Calculated properties

Crystal	System	Theory	Remark	Result
oxygen interstitial defect in amorphous In-Ga-Zn oxide of metal composition In:Ga:Zn = 10:1:1	site hosting a peroxo group at defect charge 0, each O bound to two In (2.17, 2.21 Å for one and 2.16, 2.24 Å for the other), Fermi level at the bottom of the conduction band, with respect to 1/2 O2	r²SCAN	a learned potential made the glass; not checked against measurements, and a related check on crystals missed; one site in one model	charged-state formation energy (q = -2) 0.07 eV
SiH3SiH2SiH2/IrSi(011) (b < a < c setting, Si-terminated) with 5.1 F/nm² preadsorbed	supercell area of 1.57 nm²	r2SCAN+rVV10//rev-vdW-DF2	the same calculation in rev-vdW-DF2 missed its lab check on clean surfaces	formation energy w.r.t. SiH4(g) + H2(g) -1.85 eV
Cu(CF3C(O)CC(CF3)O)(vtms) adsorbed on Al/Cu-terminated θ-CuAl2(101)	vtms: vinyltrimethylsilane, SiC5H12	r2SCAN+rVV10//rev-vdW-DF2	the same calculation in rev-vdW-DF2 missed its lab check; a bond is so stretched that an adsorbate may be little more than its pieces	formation energy from Cu(s), CH4(g), SiH4(g), H2O(g), HF(g) and H2(g) 11.99 eV
Rh(100) with adsorbed CH3C(O)CHC(CH2)O	-	optB88-vdW//rev-vdW-DF2	the same calculation in rev-vdW-DF2 missed its lab check	reaction energy to form it from the gases CH4, H2O and H2 3.73 eV
SiH2Cl_ad on the CoSi(100) facet terminated by both Co and Si and already bearing CH2CHCH2 at a surface density of 3.4 nm⁻²	supercell area of 1.17 nm²	r2SCAN+rVV10//rev-vdW-DF2	the same calculation in rev-vdW-DF2 missed its lab check on clean surfaces; the layer rearranges into a higher form than its reference, and a lower one may exist; the slab's lower magnetic state isn't used	reaction energy to form it from the gases SiH4, HCl and H2 -2.36 eV; adsorption energy difference from the bare surface (positive if weaker) 0.18 eV
an O vacancy near the interface of amorphous SiO2 on monolayer MoS2	7.3 Å into the amorphous SiO2 from interface 2, at a site bonded to 2 Si, Fermi level at the VBM of monolayer MoS2, against O2 molecules	HSE06+D3(BJ)	one site in one model; not checked against measurements	ΔHf (q = +1) 6.90 eV; ΔHf (q = 0) 5.79 eV
Al(CH3CH(CH2)CH3)F adsorbed on Al-terminated D023-ZrAl3(110)	-	optB88-vdW//rev-vdW-DF2	the same calculation in rev-vdW-DF2 missed its lab check	formation energy taking Al(s), CH4(g), HF(g) and H2(g) as the reference states -0.36 eV
Ga-on-Si substitution near the SiO2/polar Al0.25Ga0.75N interfaces	2.3 Å into the amorphous SiO2 from interface 1, the metal face, (0001), of Al0.25Ga0.75N against SiO2, at a site bonded to 4 O, Fermi level at the VBM of Al0.25Ga0.75N, against α-Ga and Si	HSE	one site in one model; a hybrid's energy for a metal is a doubtful reference; not checked against measurements	ΔHf (q = -1) 5.82 eV